Calculated properties

| compound | theory | lattice parameter a [Å] | cell parameter along the c axis [Å] | crystallographic density D_x [g/cm^3] | average nearest-neighbor distance ⟨d_NN⟩ [Å] | shortest bond length from Se to its first coordination sphere [Å] | first-shell Se bond distance (max.) [Å] |
|---|---|---|---|---|---|---|---|
| stannite-type CuZn2InSe4 | GGA-PBE | 5.802 | 11.63 | 5.301 | 2.476 | 2.436 | 2.637 |